First-principles data

Calculations on SnI3⁻ formation by gas-phase elimination of atomic I from SnI4⁻ with ωB97M-V//ωB97X-D3(BJ) (remark: not checked against measurements) yield a dissociation energy D_0 of 1.02 eV. With ωB97M-V//ωB97X-D3(BJ), we obtain for formation of the O⁺ fragment ion from gaseous Ti(O)H⁺ by neutral loss of TiH (remark: not checked against measurements) a dissociation energy D_0 of 12.93 eV. Calculations on the gas-phase dissociation AlMe2(NEt2)⁻ → AlMe2 + NEt2⁻ with ωB97M-V//ωB97X-D3(BJ) (remark: not checked against measurements; the ion is at best metastable) yield a dissociation energy D_0 of 3.11 eV. Calculations on the gas-phase dissociation GeH2Br⁺ → GeHBr⁺ + H with ωB97M-V//ωB97X-D3(BJ) (remark: not checked against measurements) yield a dissociation energy D_0 of 3.21 eV. Calculations on RuF4⁻(g) → RuF3(g) + F⁻(g) with ωB97M-V//ωB97X-D3(BJ) (remark: not checked against measurements) yield a dissociation energy D_0 of 4.52 eV. With ωB97M-V//ωB97X-D3(BJ), we obtain for the gas-phase dissociation Sn(O)Me2⁺ → Sn(O)Me + CH3⁺ (remark: not checked against measurements; the ion is at best metastable) a dissociation energy D_0 of 3.92 eV. Calculations on the gas-phase dissociation InHMe2⁻ → InMe2⁻ + H with ωB97M-V//ωB97X-D3(BJ) (remark: not checked against measurements) yield a dissociation energy D_0 of 2.10 eV. With ωB97M-V//ωB97X-D3(BJ), we obtain for the gas-phase dissociation SnMe3(NMe2)⁺ → SnMe3 + NMe2⁺ (remark: not checked against measurements; a ground state's spin is unsure; the ion is taken intact, though it has a lower isomer) a dissociation energy D_0 of 4.54 eV. With ωB97M-V//ωB97X-D3(BJ), we obtain for the gas-phase dissociation MoCl5(NHMe2)⁺ → MoCl5 + HNMe2⁺ (remark: not checked against measurements; far from the other functionals; a ground state's spin is unsure) a dissociation energy D_0 of 0.49 eV. With ωB97M-V//ωB97X-D3(BJ), we obtain for formation of the O⁺ fragment ion from gaseous VO(NH2)⁺ by neutral loss of V(NH2) (remark: not checked against measurements) a dissociation energy D_0 of 12.43 eV. Calculations on the gas-phase reaction Si(CF3)F⁺ → Si(CF3)⁺ (rearranged) + F with ωB97M-V//ωB97X-D3(BJ) (remark: not checked against measurements) yield a dissociation energy D_0 of 3.00 eV. Calculations on the gas-phase dissociation Ge(OH)(acac)⁻ → Ge(acac)⁻ + OH (acac: acetylacetonato) with ωB97M-V//ωB97X-D3(BJ) (remark: not checked against measurements; a ground state's spin is unsure) yield a dissociation energy D_0 of 4.45 eV. Calculations on TiF2(NH2)⁺ → TiF(NH2)⁺ + F (gas phase) with ωB97M-V//ωB97X-D3(BJ) (remark: not checked against measurements) yield a dissociation energy D_0 of 5.23 eV. Calculations on CFClBrI⁺ → CFClBr⁺ + I (gas phase) with ωB97M-V//ωB97X-D3(BJ) (remark: not checked against measurements) yield a dissociation energy D_0 of 0.09 eV. Calculations on the gas-phase dissociation Zr(OtBu)3⁻ → Zr(OtBu)2 + OtBu⁻ with ωB97M-V//ωB97X-D3(BJ) (remark: not checked against measurements; spin-contaminated) yield a dissociation energy D_0 of 3.78 eV. With ωB97M-V//ωB97X-D3(BJ), we obtain for the gas-phase dissociation Sn(NEtMe)3⁻ → Sn(NEtMe)2 + NEtMe⁻ (remark: not checked against measurements) a dissociation energy D_0 of 2.53 eV.